DFT results

According to DFT-PBE, the (110) surface of rock-salt SnSb (Fm-3m) (12.9 Å film) (remark: doubtful: it includes the strain energy of another functional's geometry) has a γ$_{surf}$ of 0.29 J/m2. According to DFT-PBE, a (10$\bar{1}$0)-oriented NRe$_2$ surface (P6$_3$/mmc, hexagonal) (slab thickness = 9.9 Å) has a γ$_{surf}$ of 2.67 J/m2. According to PET-MAD-S 1.6 (machine-learned potential), a (11$\bar{2}$0)-oriented Li$_2$N$_2$Sn surface (P$\bar{3}$m1, trigonal) (slab thickness = 4.9 Å) has a γ$_{surf}$ of 1.63 J/m2. At the DFT-PBE level, a (11$\bar{2}$0)-oriented Co$_2$NbSb$_2$Sc surface (R3m, rhombohedral) (slab thickness = 4.2 Å) shows a γ$_{surf}$ of 1.66 J/m2. At the DFT-PBE level, a (11$\bar{2}$0)-oriented CMoNNb surface (P3m1, trigonal) (slab thickness = 4.4 Å) shows a γ$_{surf}$ of 2.57 J/m2. In the lab, SiO2 (amorphous) shows a mean surface energy of 0.259 J/m² (296 K, heat of solution). According to DFT-PBEsol, the (1 1 0) surface plane of stishovite (silicon(IV) oxide) (P4$_2$/mnm, tetragonal) (slab thickness = 11.9 Å) has a γ$_{surf}$ of 1.31 J/m2. According to WC, a (11$\bar{2}$0)-oriented wurtzite gallium mononitride surface (P6$_3$mc, hexagonal) (slab thickness = 4.8 Å) (remark: doubtful: it includes the strain energy of another functional's geometry) has a γ$_{surf}$ of 2.02 J/m2. According to DFT-PBE, a (1 0 0)-oriented ordered In$_{0.5}$Ga$_{0.5}$N surface (Pmn2$_1$, orthorhombic) (slab thickness = 5.1 Å) has a γ$_{surf}$ of 1.35 J/m2. In experiments on the (110) surface of GaP (F-43m), the surface energy is 1.9 J/m² (zinc-blende, (110) face). According to DFT-PBEsol, the (110) surface of zinc-blende GaP (F-43m) (3.8 Å film) has a γ$_{surf}$ of 0.70 J/m2. According to DFT-r2SCAN, a (0 0 1)-oriented rock-salt scandium(III) nitride surface (Fm$\bar{3}$m, cubic) (slab thickness = 11.2 Å) has a γ$_{surf}$ of 1.37 J/m2. At the DFT-PBE level, the (110) surface of galena (PbS) (Fm-3m) (4.2 Å film) shows a γ$_{surf}$ of 0.18 J/m2. According to PET-OMat-S (machine-learned potential), a (1 1 0)-oriented GeNiSi surface (F$\bar{4}$3m, cubic) (slab thickness = 7.8 Å) has a γ$_{surf}$ of 0.94 J/m2. In the lab, Al2O3 (phase not stated) shows a mean surface energy of 0.905 J/m² (polycrystal). At the PBE+D3 level, a (1 0 0)-oriented theta-aluminium oxide surface (slab thickness = 11.5 Å) (remark: doubtful: it includes the strain energy of another functional's geometry) shows a γ$_{surf}$ of 1.10 J/m2. According to PET-OMAD-S (machine-learned potential), a (0 1 0)-oriented Ge$_2$Si$_2$WZr surface (Amm2, orthorhombic) (slab thickness = 9.5 Å) has a γ$_{surf}$ of 1.53 J/m2. Experimentally, Pt (Fm-3m) has a mean surface energy of 2.28 J/m² (at the melting point). At the PBE+rVV10L level, the (111) surface of Pt (Fm-3m) (20.6 Å film) (remark: doubtful: it includes the strain energy of another functional's geometry) shows a γ$_{surf}$ of 1.97 J/m2. According to DFT-r2SCAN, the (001) surface of tetragonal WSi2 (I4/mmm) (3.9 Å film) (remark: doubtful: it includes the strain energy of another functional's geometry) has a γ$_{surf}$ of 2.55 J/m2. According to PET-MAD-S 1.6 (machine-learned potential), a (0 1 0)-oriented ordered PdSi$_{0.5}$Ge$_{0.5}$ surface (Pmc2$_1$, orthorhombic) (slab thickness = 6.2 Å) has a γ$_{surf}$ of 1.57 J/m2. According to DFT-r2SCAN, a (1 1 1)-oriented L12 MnPt$_3$ surface (Pm$\bar{3}$m, cubic) (slab thickness = 6.7 Å) (remark: doubtful: it includes the strain energy of another functional's geometry) has a γ$_{surf}$ of 1.78 J/m2. According to DFT-r2SCAN, the (110) surface of TaNbRu2 (P4/mmm) (4.3 Å film) has a γ$_{surf}$ of 2.47 J/m2. At the DFT (LDA) level, a (0001)-oriented GaInO$_3$ surface (R$\bar{3}$, rhombohedral) (slab thickness = 9.4 Å) (remark: doubtful: it includes the strain energy of another functional's geometry) shows a γ$_{surf}$ of 1.35 J/m2. At the bond-order (force field) level, the (110) surface of zinc-blende CdSe (F-43m) (11.0 Å film) shows a γ$_{surf}$ of 0.75 J/m2. At the SevenNet-l3i5 (machine-learned potential) level, a (1 0 0)-oriented monoclinic cobalt monogermanide surface (slab thickness = 5.7 Å) shows a γ$_{surf}$ of 1.58 J/m2. At the AM05 level, a (1 1 0)-oriented zinc-blende indium mononitride surface (slab thickness = 8.9 Å) shows a γ$_{surf}$ of 1.36 J/m2. According to SevenNet-0 (machine-learned potential), a (1 1 0)-oriented CsCl-type AlIr surface (slab thickness = 4.2 Å) has a γ$_{surf}$ of 1.72 J/m2. According to DFT-PBEsol, the (1 0 0) surface plane of TiSiO$_4$ (titanium orthosilicate) (Pmn2$_1$, orthorhombic) (slab thickness = 7.0 Å) has a γ$_{surf}$ of 1.88 J/m2. At the DFT-PBEsol level, a (1 0 0)-oriented ordered Ga$_{0.2}$Al$_{0.8}$Sb surface (Imm2, orthorhombic) (slab thickness = 8.7 Å) shows a γ$_{surf}$ of 0.62 J/m2. At the DFT-PBEsol level, a (1 1 0)-oriented C$_3$Hf$_2$Ti surface (I4/mmm, tetragonal) (slab thickness = 6.8 Å) shows a γ$_{surf}$ of 1.90 J/m2. According to DFT (LDA), a (1 0 0)-oriented D022 tantalum trialuminide surface (I4/mmm, tetragonal) (slab thickness = 7.7 Å) (remark: doubtful: it includes the strain energy of another functional's geometry) has a γ$_{surf}$ of 2.25 J/m2. At the DFT-PBE level, the (11-20) surface of PtAgCu3 (R3m) (5.5 Å film) shows a γ$_{surf}$ of 1.40 J/m2. At the DFT-PBEsol level, a (1 0 0)-oriented KNi$_2$Se$_2$ surface (I4/mmm, tetragonal) (slab thickness = 3.9 Å) shows a γ$_{surf}$ of 0.40 J/m2. According to SevenNet-0 (machine-learned potential), a (1 0 0)-oriented ordered Si$_{1.5}$Ge$_{0.5}$C surface (C2, monoclinic) (slab thickness = 14.9 Å) has a γ$_{surf}$ of 1.01 J/m2. At the RPBE level, the (1 1 1) surface plane of Tl$_2$SnCl$_6$ (thallium hexachlorostannate) (Fm$\bar{3}$m, cubic) (slab thickness = 17.8 Å) (remark: doubtful: it includes the strain energy of another functional's geometry) shows a γ$_{surf}$ of 0.00 J/m2.